Computed values

When Y replacing Pr in PrPd₃S₄ in Pm-3n, No. 223 (1 of 4 replaced) is calculated with DFT (PBEsol) (remark: doubtful), the density of states within about 0.4 eV of the Fermi energy is 0.697 states/eV per atom.
When the neutral Ge vacancy (V<sub>Ge</sub>) (site 1 of 3) in Ge<sub>3</sub>BiGaTe<sub>6</sub> in Cm, no. 8 (33-atom cell) is calculated with rVV10, the density of states within about 0.4 eV of the Fermi energy is 0.447 states/eV per atom.
When Cd substituting for Ta (4-fold site) in Ta5Si3 in Fmmm (1 in 20) is calculated with r2SCAN+SOC, the density of states within about 0.4 eV of the Fermi energy is 0.349 states/eV per atom.
We ran optB86b-vdW on a Cs-on-Ra substitution (Cs<sub>Ra</sub>) in Ra<sub>2</sub>SrPtO<sub>6</sub> in Fm-3m, no. 225 (1 in 8) and found that its density of states within about 0.4 eV of the Fermi energy is 0.685 states/eV per atom.
We ran r2SCAN meta-GGA on a Mn-on-Mo substitution (Mn<sub>Mo</sub>) in C11b molybdenum digermanide (1 in 9) and found that its density of states within about 0.4 eV of the Fermi energy is 0.256 states/eV per atom, its spin polarization around the Fermi energy is -8.69 %, its net spin magnetisation per cell is 2.815 μ_B and its largest local magnetic moment (spin contribution) is 3.208 μ_B.
When a La-on-Sc substitution (La<sub>Sc</sub>) in Sc<sub>2</sub>PBi in R-3m, no. 166 (1 in 14) is calculated with r2SCAN+SOC, the density of states within about 0.4 eV of the Fermi energy is 0.369 states/eV per atom.
We ran HSE06 hybrid DFT on a Mo-on-W substitution (Mo<sub>W</sub>) (14-fold site) in Ta<sub>3</sub>W<sub>4</sub>Cr in P4/mmm, no. 123 (1 in 16) and found that its density of states within about 0.4 eV of the Fermi energy is 0.480 states/eV per atom.
When Zn on a lattice site (Zn<sub>Ni</sub>) in hcp nickel (1 in 36) is calculated with r2SCAN+rVV10, the density of states within about 0.4 eV of the Fermi energy is 1.385 states/eV per atom, the spin polarization around the Fermi energy is -76.61 % and the largest local magnetic moment (spin contribution) is 0.739 μ_B.
When MnPt<sub>5</sub> in C2/m, no. 12 is calculated with DFT-LDA, the density of states within about 0.4 eV of the Fermi energy is 1.084 states/eV per atom and the largest local magnetic moment (spin contribution) is 3.496 μ_B.
We ran DFT (PBEsol) on a Zn-on-Ga substitution (Zn<sub>Ga</sub>) (site 2 of 3) in Y<sub>2</sub>IrPd<sub>3</sub>Ga<sub>4</sub> in P-4m2, no. 115 (1 in 12) (remark: doubtful: it relaxed to a cell whose proportions differ from the given one's by over 8%) and found that its density of states within about 0.4 eV of the Fermi energy is 0.537 states/eV per atom.
When Si substituting for Al in YGaAl2 in P4/mmm (1 in 16) is calculated with TASK, the density of states within about 0.4 eV of the Fermi energy is 0.289 states/eV per atom.
We ran r2SCAN meta-GGA on a Cu-on-Ru substitution (Cu<sub>Ru</sub>) in Ru<sub>2</sub>AlSi in P4/mmm, no. 123 (1 in 16) and found that its density of states within about 0.4 eV of the Fermi energy is 0.262 states/eV per atom.
When the neutral La vacancy (V<sub>La</sub>) in MgLaCu<sub>2</sub>Ga<sub>2</sub> in C2/m, no. 12 (24-atom cell) is calculated with DFT-LDA, the density of states within about 0.4 eV of the Fermi energy is 0.494 states/eV per atom.
When a Mo-on-Nb substitution (Mo<sub>Nb</sub>) (site 1 of 2) in Nb<sub>3</sub>S<sub>4</sub> in P-3m1, no. 164 (1 in 12) is calculated with GFN1-xTB (tight binding), the density of states within about 0.4 eV of the Fermi energy is 1.013 states/eV per atom.
We ran HSE06 hybrid DFT on CaPtSb in Pnma, no. 62 and found that its density of states within about 0.4 eV of the Fermi energy is 0.332 states/eV per atom.
When Mg5Pt2 in C2/c is calculated with r2SCAN meta-GGA, the density of states within about 0.4 eV of the Fermi energy is 0.349 states/eV per atom.